Simulation summary

When Pd6CuAs(100) surface in I4/mmm, tetragonal (slab thickness = 10.1 Å) is calculated with HSE06 (remark: doubtful: it includes the strain energy of another functional's geometry), the surface energy per unit area is 1.22 J/m2.
When the (110) surface of MgScIrNi in F-43m (4.4 Å film) is calculated with PET-OMat-S (machine-learned potential), the surface energy per unit area is 1.35 J/m2.
When RaWF6(11-20) surface in R-3m, rhombohedral (slab thickness = 7.6 Å) is calculated with PBEsol, the theoretical band-gap energy is 0.00 eV.
When the (001) surface of MgCuP in P4/nmm (12.2 Å film) is calculated with HSE06, the ionization potential (IP) is 3.32 eV.